r2SCAN gives hexagonal Mg2MnNi3 [P6_3/mmc] a K0 of 118 GPa. PET-OMAD-S (machine-learned potential) predicts that Cu2HgSiS4 [I-42m] has a K0 of 81 GPa. PET-MAD-S 1.6 (machine-learned potential) predicts that monoclinic Pd16AgAu [C2/m] has a K0 of 160 GPa. PBEsol gives rhombohedral Ga4AlPSb4 [R3m] a K0 of 56 GPa. PBEsol predicts that tetragonal Fe4CoPd2Ni [P4mm] has a K0 of 204 GPa. MACE-MPA-0 (machine-learned potential) gives tetragonal YZr4Ru5 [P4/mmm] a K0 of 168 GPa. MACE-MPA-0 (machine-learned potential) predicts that TaCuZn2 [P4/mmm] has a K0 of 141 GPa. PET-OMat-S (machine-learned potential) gives In2Ga2Al2PN5 [C2] a K0 of 133 GPa. MACE-MPA-0+D3(BJ) (machine-learned potential) gives monoclinic In3GaTe3Se [Pm] a K0 of 22 GPa. r2SCAN+rVV10 predicts that triclinic Y2Ga2I5Cl3 [P1] has a K0 of 11 GPa. MACE-MPA-0 (machine-learned potential) gives rhombohedral BaMgS2O8 [R-3] a K0 of 51 GPa. MACE-MPA-0 (machine-learned potential) gives orthorhombic Nb6ZrV2Cr3 [Cmmm] a K0 of 165 GPa. PET-OMat-S (machine-learned potential) predicts that orthorhombic KCuS [Pnma] has a K0 of 17 GPa. PBEsol predicts that monoclinic CsRbNa2Cu2P2 [Pm] has a K0 of 20 GPa. PET-OMat-S (machine-learned potential) gives tetragonal Cr3Si4 [I4/mmm] a K0 of 197 GPa. PET-MAD-S 1.6 (machine-learned potential) gives orthorhombic ZrNb3Ta2Au4 [Amm2] a K0 of 148 GPa. PBEsol predicts that hexagonal Zr3Ti3CoSe2 [P-62m] has a K0 of 145 GPa. BEEF-vdW gives monoclinic InCl3 [C2/m] a K0 of 15 GPa. PBEsol predicts that Mo3As [Pm-3n] has a K0 of 253 GPa. PBEsol predicts that orthorhombic V3GaC [Cmcm] has a K0 of 197 GPa. PBEsol gives orthorhombic Rb2K2Zn2SiGe [Amm2] a K0 of 17 GPa. PBEsol gives tetragonal LuMnRuSi2 [I-4m2] a K0 of 161 GPa. PBEsol gives tetragonal MgY2Pd3 [P4/mmm] a K0 of 100 GPa. PET-OMAD-S (machine-learned potential) gives Ti3VC2Sb2 [P3m1] a K0 of 150 GPa.